Calculated properties

Calculations on ordered CdIn<sub>1.5</sub>Ga<sub>0.5</sub>O<sub>4</sub> (space group R-3m) with MACE-MPA-0 (machine-learned potential) yield a Hill shear modulus of 46.41 GPa, a polycrystalline Young's modulus (Hill) of 124.5 GPa, an elastic tensor component C<sub>11</sub> of 210.0 GPa, an elastic tensor component C<sub>12</sub> of 105.3 GPa, an elastic tensor component C<sub>13</sub> of 86.22 GPa and an elastic tensor component C<sub>33</sub> of 207.0 GPa.
With MACE-MPA-0 (machine-learned potential), we obtain for NbSi<sub>3</sub>C<sub>4</sub> (space group P-4m2) a Hill shear modulus of 72.27 GPa, a polycrystalline Young's modulus (Hill) of 191.2 GPa, an elastic tensor component C<sub>11</sub> of 351.0 GPa, an elastic tensor component C<sub>12</sub> of 50.40 GPa, an elastic tensor component C<sub>13</sub> of 129.8 GPa and an elastic tensor component C<sub>33</sub> of 293.9 GPa.